First-principles data

We ran HSE06 on F$_\text{N}$ in wurtzite gallium mononitride in P6$_3$mc, #186 (charge +1, spin 1/2, about Cs symmetry, nucleus: Ga with 4 N at 1.94 to 1.95 Å, 3.13 Å from the atom with the most spin, mean of 2 alike) (remark: this charge is never the stable one; the isotropic part lacks core polarization) and found that its ⁶⁹Ga A-tensor eigenvalue of least magnitude is 62.8 MHz, its intermediate-magnitude principal value of the ⁶⁹Ga hyperfine tensor is 63.3 MHz and its ⁶⁹Ga A-tensor eigenvalue of largest magnitude is 72.0 MHz. When the V$_\text{Ga}$–V$_\text{O}$ complex in indium gallium zinc oxide (InGaZnO$_4$) in P2/m, #10 (Ga and Zn ordered in rows, charge 0, spin 1/2, on the O site with 2 Ga and 2 Zn at a mean 1.99 Å, about C1 symmetry, nucleus: Ga with 5 O at 1.87 to 2.17 Å, 1.88 Å from the atom with the most spin) is calculated with HSE06 (remark: the isotropic part lacks core polarization), the ⁶⁹Ga A-tensor eigenvalue of least magnitude is -94.6 MHz, the intermediate-magnitude principal value of the ⁶⁹Ga hyperfine tensor is -95.8 MHz and the ⁶⁹Ga A-tensor eigenvalue of largest magnitude is -97.6 MHz. When N on O's site next to a vacancy of Ga in β-Ga2O3 in C2/m (charge -1, spin 1/2, on the Ga site with 4 O at a mean 1.84 Å and the O site with 3 Ga at a mean 1.87 Å, about C1 symmetry, nucleus: Ga with 5 O at 1.92 to 2.01 Å and 1 N at 2.12 Å, part of the defect, 2.12 Å from the atom with the most spin) is calculated with HSE06 (remark: this charge is never the stable one; the isotropic part lacks core polarization), the ⁶⁹Ga A-tensor eigenvalue of least magnitude is -50.6 MHz, the intermediate-magnitude principal value of the ⁶⁹Ga hyperfine tensor is -51.5 MHz and the ⁶⁹Ga A-tensor eigenvalue of largest magnitude is -52.5 MHz. We ran HSE06 on interstitial As in zinc-blende GaAs in F-43m (charge 0, spin 1/2, about Cs symmetry, nucleus: Ga with 4 As at 2.44 to 2.46 Å, 5.6 Å from the atom with the most spin, mean of 2 alike) (remark: the isotropic part lacks core polarization) and found that its ⁶⁹Ga A-tensor eigenvalue of least magnitude is 27.9 MHz, its intermediate-magnitude principal value of the ⁶⁹Ga hyperfine tensor is 28.3 MHz and its ⁶⁹Ga A-tensor eigenvalue of largest magnitude is 39.9 MHz. When the V$_\text{Ga}$–V$_\text{P}$ complex in zinc-blende gallium monophosphide in F$\bar{4}$3m, #216 (charge +1, spin 1/2, about Cs symmetry, nucleus: Ga with 4 P at 2.34 to 2.38 Å, 2.35 Å from the atom with the most spin, mean of 2 alike) is calculated with HSE06 (remark: the isotropic part lacks core polarization), the ⁶⁹Ga A-tensor eigenvalue of least magnitude is -35.6 MHz, the intermediate-magnitude principal value of the ⁶⁹Ga hyperfine tensor is -48.0 MHz and the ⁶⁹Ga A-tensor eigenvalue of largest magnitude is -51.2 MHz. When the Ga$_\text{Si}$–H$_\text{i}$ complex in alpha-quartz silicon(IV) oxide in P3$_2$21, #154 (charge -1, spin 1/2, about C1 symmetry, nucleus: Ga with 3 O at 1.82 to 1.93 Å, part of the defect and with the most spin) is calculated with HSE06 (remark: this charge is never the stable one; the isotropic part lacks core polarization), the ⁶⁹Ga A-tensor eigenvalue of least magnitude is 4342 MHz, the intermediate-magnitude principal value of the ⁶⁹Ga hyperfine tensor is 4343 MHz and the ⁶⁹Ga A-tensor eigenvalue of largest magnitude is 4620 MHz.